Computed values

According to DFT (r2SCAN), AlNi4 (#87) has a B_0 of 201 GPa. At the DFT (r2SCAN) level, Pd2SbTe (#187) shows a B_0 of 109 GPa. At the DFT (r2SCAN) level, Gd2HgO4 (#164) shows a B_0 of 116 GPa. According to DFT (r2SCAN), Al2MnSi (#136) has a B_0 of 131 GPa. According to DFT (r2SCAN), K3Pt4In4 (I-43m) has a B_0 of 68 GPa. At the DFT (r2SCAN) level, InW31 (#225) shows a B_0 of 310 GPa. At the DFT (r2SCAN) level, Lu6TaBi2 (P-62m) shows a B_0 of 62 GPa. At the DFT (r2SCAN) level, CuGe24P6RuSi32 (#1) shows a B_0 of 85 GPa. At the r2SCAN+rVV10 level, K4HfSe4 (P42/nmc) shows a B_0 of 21 GPa. According to DFT (r2SCAN), Fe5Ir3 (#65) has a B_0 of 237 GPa. According to DFT (r2SCAN), CeInNi4 (#216) has a B_0 of 147 GPa. At the DFT (r2SCAN) level, CaGdO12P3Th (#1) shows a B_0 of 119 GPa.